At the rev-vdW-DF2 level, Mo(CO) adsorbed on Mo(110) with an O precoverage of 8.0 nm⁻² (1.12 nm² surface supercell) (remark: the layer rearranges into a higher form than its reference, and a lower one may exist) shows a shortest bond between an Mo atom of the adsorbate and an Mo atom of the surface of 2.45 Å, a shortest C-Mo distance (adsorbate C, surface Mo) of 2.30 Å, a shortest O-Mo distance (adsorbate O, surface Mo) of 2.23 Å, a Mo–C bond length in the adsorbate of 1.99 Å and a C–O bond length in the adsorbate of 1.30 Å.

At the rev-vdW-DF2 level, MoNI on Mo/N-terminated β-Mo₂N(001) shows a shortest bond between an Mo atom of the adsorbate and an Mo atom of the surface of 2.67 Å, a shortest I-Mo distance (adsorbate I, surface Mo) of 2.89 Å, a shortest N-Mo distance (adsorbate N, surface Mo) of 1.99 Å, a Mo–I bond length in the adsorbate of 2.79 Å and a Mo–N bond length in the adsorbate of 1.77 Å.